Calculated properties

## Ba2Ti4O9F2 (space group C2/m), Ti vacancy, site 4i at 0.17 0 0.23
r2SCAN with HSE06 band edges results
ε(2+/+) − Ev: 0.77 eV
Ec − ε(2+/+): 3.35 eV
ε(+/0) − Ev: 1.15 eV
Ec − ε(+/0): 2.96 eV
ε(0/-) − Ev: 1.48 eV
Ec − ε(0/-): 2.63 eV

## monoclinic C₅H₁₀CuO₆(101̄) surface (space group P2₁, monoclinic), terminated by H (out of H₃O₄) over H₂O₄ (out of H₃O₄) and H, from the bulk band edges
r2SCAN+rVV10 results
CBM depth below vacuum: 4.06 eV

## hexagonal La₂O₃ (space group P3̄m1, trigonal), V_O–Sr_La pair
r2SCAN meta-GGA results
metastable ε(-/2-) − Ev: 4.37 eV
metastable ε(2-/3-) − Ev: 4.27 eV

## AgCuZnSiTe4 (space group I-4), Cu vacancy, in the growth that favours it most
r2SCAN+rVV10 with HSE06 band edges results
defect formation energy E^f for a mid-gap Fermi level: -0.21 eV

## hexagonal Ba₄Nb₂O₉(101̄0) surface (space group P6₃/m, hexagonal), terminated by 2 Ba (out of Ba₂Nb₂) over 2 O, O, O, 2 Nb (out of Ba₂Nb₂) and 2 O, from the bulk band edges
r2SCAN meta-GGA results
ionization potential: 4.05 eV

## triclinic C₁₂H₁₄O₁₆Zn₃(100) surface (space group P1̄, triclinic), terminated by ZnO over H, from the bulk band edges
HSE06 hybrid DFT results
ionization potential: 7.97 eV

## SrMo₀.₂₅W₀.₇₅O₄ (space group I4₁/a, tetragonal), random substitutional alloy
r2SCAN meta-GGA results
E_form: -2.86 eV atom⁻¹

## triclinic GaS₂ (space group P1̄, triclinic)
HSE06 hybrid DFT results
calculated monolayer energy gap: 2.45 eV

## magnetoplumbite-type SrAl₁₂O₁₉(101̄0) surface, terminated by Sr (out of SrAl₆O₂) over O, a half-occupied layer of O, Al₆O₂ (out of SrAl₆O₂) and 2 O
r2SCAN meta-GGA results
Δz of surface Sr (positive away from the slab center): -0.05 Å

## monoclinic C₁₂H₁₀CdN₂O₈ (space group P2/c, monoclinic), V_Cd, in equilibrium with the phases into which the crystal would decompose
r2SCAN+rVV10 with HSE06 band edges results
remark: further charges may be stable
formation energy (charge -2, Fermi level at VBM): 8.42 eV

## tetragonal MgAgSb (space group I4̄c2, tetragonal), Te_Sb
r2SCAN with HSE06 band edges results
remark: further charges may be stable
ε(+/0) − Ev: 0.29 eV
Ec − ε(+/0): 0.00 eV

## tetragonal HfNi₂Si₂(103) surface (space group I4/mmm, tetragonal), terminated by Ni over Si
r2SCAN meta-GGA results
work function φ: 4.50 eV

## β-RuP4 (space group P-1), (22-1) surface, ending in 2 P over Ru3P8
r2SCAN meta-GGA results
surface energy per unit area: 1.61 J m-2

## β-Ga₂O₃ (space group C2/m, monoclinic), Si_Ga–N_O pair
HSE06 hybrid DFT results
binding energy (isolated defects minus complex) for EF at midgap: 0.09 eV
binding energy (isolated defects minus complex) for EF at the CBM: 0.47 eV
binding energy (isolated defects minus complex) for neutral pair from neutral constituents: 2.18 eV

## triclinic Na₄FeO₄(11̄2) surface (space group P1̄, triclinic), terminated by O (out of Na₄O₄) over Na (out of Na₂FeO₂), NaFeO₂ (out of Na₂FeO₂), Na₄O₃ (out of Na₄O₄) and Na₂FeO₂
r2SCAN+U results
occupied surface-state energy relative to the VBM: 0.39 eV
energy of the lowest unoccupied surface state below the CBM: 0.17 eV
half the trace of the surface stress tensor (tensile positive): 0.3 N/m

## rhombohedral PdTe (space group R3m, rhombohedral)
r2SCAN meta-GGA results
electronic density of states N(EF) with SO coupling: 0.43 per eV per atom

## Ruddlesden-Popper SrLa₂Al₂O₇(101) surface, terminated by AlO over O, from the bulk band edges
HSE06 hybrid DFT results
ionization potential: 6.69 eV

## C8H14ClGaN6S2 (space group P-1)
r2SCAN+rVV10 with HSE06 band edges results
p-type doping limit above the VBM: 0.57 eV
EC − EF at the n-type dopability limit: 0.38 eV

## LaP5 (space group P21/m), (010) surface, ending in P over half a plane of P, half a plane of P, P and La2P2, from the bulk band edges
HSE06 hybrid DFT results
CBM depth below vacuum: 4.12 eV

## B-Ta₂O₅, Pt_Ta, in the growth that favours it most
r2SCAN with HSE06 band edges results
defect formation energy E^f for a mid-gap Fermi level: 1.49 eV

## monoclinic ZrSi₂O₆ (space group C2/c, monoclinic), V_O, site 8f at 0.14 0.5 0.96, in the growth that favours it most
r2SCAN with HSE06 band edges results
remark: further charges may be stable
formation energy (charge +2, Fermi level at VBM): -6.36 eV
formation energy (charge 0, Fermi level at VBM): 1.32 eV
formation energy (charge -1, Fermi level at VBM): 7.57 eV

## RbDyS2 (space group R-3m), Zr on Dy's site, in the growth that favours it most
r2SCAN+rVV10 with HSE06 band edges results
remark: further charges may be stable
defect formation energy E^f for a mid-gap Fermi level: -0.55 eV

## corundum-type Mg₄Nb₂O₉(101̄0) surface, terminated by Mg₂O₂ over O
r2SCAN meta-GGA results
surface energy per unit area: 1.34 J m-2

## orthorhombic La₃SiN₄F(011) surface (space group Pnma, orthorhombic), terminated by F over La, from the bulk band edges
r2SCAN meta-GGA results
ionization potential: 2.78 eV